SnCd3Se5 (C222) was studied in r2SCAN+rVV10, averaged at 300 K, where its mean hole mass equals 1.02 mₑ.

TeO2 (P-421m) was studied in PBEsol, averaged at 300 K, where its mean hole mass equals 1.66 mₑ.

AgHgAlSe3 (C2221) was studied in r2SCAN+D4, averaged at 300 K, where its mean hole mass equals 2.01 mₑ.

Within r2SCAN, averaged at 300 K, SnMgGeO5 (C2/c) is found to have a mean hole mass of 3.94 mₑ.

Within r2SCAN+rVV10, averaged at 300 K, CsIO3 (R3m) is found to have a mean hole mass of 1.10 mₑ.

Within a calculation of effective masses (r2SCAN on HSE06+D3's structure, without spin-orbit coupling), CdIn2Se4 (R-3m) is found to have a mean hole mass of 0.93 mₑ, a density-of-states mass of the electrons of 0.12 mₑ, an electron mass in the lightest direction of 0.11 mₑ, an electron mass in the heaviest direction of 0.15 mₑ, an electrons' distance to the next band at their edge of 1.45 eV and a density-of-states mass of the holes of 7.17 mₑ. In the lab, CdIn2Se4 (α, P-42m) shows an electron mass of 0.15 m_e (300 K, thermoelectric power).

In2ZnS4 (P21/m) was studied in r2SCAN+rVV10, averaged at 300 K, where its mean hole mass equals 0.99 mₑ.

Within r2SCAN, averaged at 300 K, ZnSr3Sb2O9 (P-3m1) is found to have a mean hole mass of 1.80 mₑ.

alpha-Zr2N2S was studied in r2SCAN, averaged at 300 K, where its mean hole mass equals 0.50 mₑ.

Within r2SCAN, averaged at 300 K, MgNH (P4/nmm) is found to have a mean hole mass of 1.61 mₑ.

Within a calculation of effective masses (r2SCAN on HSE06's structure, without spin-orbit coupling), Hf10Li11O12N9 (Immm) is found to have a mean hole mass of 0.56 mₑ, a density-of-states mass of the electrons of 0.91 mₑ, an electron mass in the lightest direction of 0.11 mₑ, an electron mass in the heaviest direction of 12.69 mₑ, an electrons' distance to the next band at their edge of 0.48 eV and a density-of-states mass of the holes of 1.33 mₑ.

CuTlI2 (I-4m2) was studied in r2SCAN+rVV10, averaged at 300 K, where its mean hole mass equals 1.31 mₑ.

Tl2YSbS4 (P2/c) was studied in r2SCAN, averaged at 300 K, where its mean hole mass equals 0.44 mₑ.

Within r2SCAN, averaged at 300 K, ThBa2PoO6 (R-3) is found to have a mean hole mass of 0.65 mₑ.

beta-CuI (P-3m1) was studied in r2SCAN+D4, averaged at 300 K, where its mean hole mass equals 2.31 mₑ. Experimentally, CuI (F-43m) has a hole mass of 1.4 m_e (from emission band temperature shift, exciton-electron collision emission).

Mn4NiS5 (I4/m) was studied in r2SCAN+rVV10, averaged at 300 K, where its mean hole mass equals 0.44 mₑ.